DFT results

a thermal average over PBEsol's bands (fitted to HSE06's, with spin-orbit coupling) predicts that wurtzite BeTe (P63mc) has a holes' conductivity mass on HSE06's bands of 0.394 mₑ.
a thermal average over PBEsol's bands (fitted to HSE06's, with spin-orbit coupling) gives zinc blende beryllium selenide (F-43m, #216) (carriers: holes) a holes' conductivity mass on HSE06's bands of 0.568 mₑ.
a thermal average over PBEsol's bands (fitted to HSE06's, with spin-orbit coupling) predicts that alpha-GeTe (R3m) (carriers: holes) (remark: not converged) has a holes' conductivity mass on HSE06's bands of 0.155 mₑ.
a thermal average over PBEsol's bands (fitted to HSE06's, with spin-orbit coupling) predicts that ScAgSe2 (P-3m1, #164) (carriers: holes) has a holes' conductivity mass on HSE06's bands of 0.326 mₑ.
a thermal average over PBEsol's bands (fitted to HSE06's, with spin-orbit coupling) predicts that Be3ZnSe4 (P-43m, #215) has a holes' conductivity mass on HSE06's bands of 0.659 mₑ.
a thermal average over PBEsol's bands (fitted to HSE06's) predicts that GaSiAsSe (P-3m1, #164) has a holes' conductivity mass on HSE06's bands of 0.325 mₑ.
a thermal average over PBEsol's bands (fitted to HSE06's, with spin-orbit coupling) predicts that cadmium diarsenide (Pna2_1, #33) (carriers: holes) has a holes' conductivity mass on HSE06's bands of 0.735 mₑ.
a thermal average over PBEsol's bands (fitted to HSE06's) predicts that chalcopyrite-type LiPN2 (carriers: holes) has a holes' conductivity mass on HSE06's bands of 1.254 mₑ.